Calculated properties

compound  case  theory  remark  result
an O vacancy with added N near the interface of amorphous SiO2 on amorphous InGaZnO4  2.2 Å into the amorphous InGaZnO4 from interface 2  r2SCAN meta-GGA  one site in one model; includes a wider rearrangement of the stack; an unsure charge correction; not checked against measurements  energy required to remove the N atom to a free neutral atom at fixed defect charge +1 3.59 eV
V_O–N complex near the a-ZrO2/a-Al2O3 interface  depth in a-Al2O3 = 0.1 Å, relative to interface 1  HISS  one site in one model; the defect moves or rebonds away from this site; a lower structure may be missing; not checked against measurements  energy released on binding a free N atom, with the Fermi level at mid-gap of amorphous ZrO2 1.56 eV
an O vacancy with added N near the interface of HfO2 on GaN(0001)  0.8 Å into the amorphous HfO2 from interface 1, the Ga face, (0001), of GaN against HfO2  HSE06 hybrid DFT  one site in one model; not checked against measurements  energy required to remove the N atom to a free neutral atom at fixed defect charge -1 8.30 eV
N added to a regular Si-Si bond near the interface of SiO2 on Si-strained Si0.75Ge0.25(001)  distance from interface 1 into the Si0.75Ge0.25: 1.6 Å  r2SCAN meta-GGA  one site in one model; the defect moves or rebonds away from this site; not checked against measurements  energy required to remove the N atom to a free neutral atom at fixed defect charge +1 7.92 eV; binding energy relative to an isolated N atom (positive if bound) with the Fermi level at the valence band maximum of Si0.75Ge0.25 6.60 eV; N binding energy Eb (free-atom reference, positive if bound, EF at Si0.75Ge0.25 midgap) 6.32 eV
oxygen-vacancy–nitrogen complex near the interface of Al2O3-capped GaN(0001)  interface 2 between GaN (N face, (000-1)) and amorphous Al2O3, 1.1 Å into the Al2O3  HISS  one site in one model; a nearby site is lower; a lower state of another sort isn't counted; a lower structure may be missing; not checked against measurements  binding energy relative to an isolated N atom (positive if bound) with the Fermi level at the valence band maximum of GaN 3.51 eV
V_O–N complex near the a-HfO2/a-Al2O3 interface  depth in a-Al2O3 = 0.1 Å, relative to interface 1  HSE06 hybrid DFT  one site in one model; not checked against measurements  energy required to remove the N atom to a free neutral atom at fixed defect charge 0 6.48 eV